compound  space group  functional  remark  mixing energy relative to In<sub>3</sub>Ga<sub>3</sub>As<sub>2</sub>Sb<sub>4</sub> and Al<sub>3</sub>Ga<sub>3</sub>As<sub>2</sub>Sb<sub>4</sub> in the C222 structure [meV per atom]
AlIn<sub>2</sub>Ga<sub>3</sub>As<sub>2</sub>Sb<sub>4</sub>  C222  HSE12s  doubtful: the cell and its end members may not have kept one structure  8.885